DFT results

Si2Te3 (space group P-31m, No. 162) | LDA | density of states within about 0.2 eV of the Fermi level 0.370 states/eV per atom
W2Al (space group P-3m1, No. 164), (11-20) face, 13.3 Å slab | PBEsol | density of states within about 0.2 eV of the Fermi level 0.653 states/eV per atom
Ta2Nb7 (space group C2/m, No. 12), (010) face, 7.0 Å slab | PBEsol | density of states within about 0.2 eV of the Fermi level 1.279 states/eV per atom
Y2SbTe (space group R-3m, No. 166), (11-20) face, 8.6 Å slab | r2SCAN | density of states within about 0.2 eV of the Fermi level 0.614 states/eV per atom
ZrMn2B2 (space group I4/mmm, No. 139), (100) face, 6.7 Å slab | PBEsol | density of states within about 0.2 eV of the Fermi level 0.782 states/eV per atom | spin polarisation near the Fermi level 14.72 % | largest spin moment on one atom 2.478 μB
Pt5Sn (space group Cmmm, No. 65), (010) face, 11.9 Å slab | HSE06 | density of states within about 0.2 eV of the Fermi level 0.607 states/eV per atom
ErFe2B2 (space group I4/mmm, No. 139), (100) face, 3.6 Å slab | PBEsol+SOC | density of states within about 0.2 eV of the Fermi level 1.759 states/eV per atom | largest spin moment on one atom 2.264 μB | largest orbital moment on one atom, in size 3.324 μB
Ti3PdNi2 (space group P4/mmm, No. 123) | r2SCAN+rVV10 | density of states within about 0.2 eV of the Fermi level 1.295 states/eV per atom
Sc4FeTe (space group C2/c, No. 15), (001) face, 7.6 Å slab | r2SCAN | density of states within about 0.2 eV of the Fermi level 0.977 states/eV per atom
Mg4IrPtSi2 (space group P-6m2), (11-20) surface, 4.2 Å film | PBEsol | density of states within about 0.2 eV of the Fermi level 0.567 states/eV per atom
TiAgIn (space group C2/m), (100) surface, 21.4 Å film | HSE06 | density of states within about 0.2 eV of the Fermi level 0.357 states/eV per atom | spin polarisation near the Fermi level 3.55 % | largest spin moment on one atom 1.468 μB
ZrNbO4 (space group I41md, No. 109), (110) face, 7.2 Å slab | r2SCAN | density of states within about 0.2 eV of the Fermi level 0.244 states/eV per atom